Calculated properties

Within HISS, Ga on Hf's site near the interface of amorphous HfO2 on amorphous InGa3Zn2O8 (0.8 Å into the amorphous HfO2 from interface 2, at a site bonded to 6 O) (remark: one site in one model; shallow levels aren't counted) is found to have an equilibrium trap charge state with E_F at E_v of a-InGa₃Zn₂O₈ of 1 e and a stable charge q with the Fermi energy at the amorphous InGa₃Zn₂O₈ conduction-band edge of -1 e.